According to r2SCAN+U, CoRbO2 in No. 4 has a largest atomic moment of 2.69 μB, a magnetisation of 0.00 T and a lead of parallel spins over the best other order of -188 meV per magnetic atom. At the r²SCAN level, Os3CoLaB4 in No. 2 shows a formation energy of -0.42 eV/atom.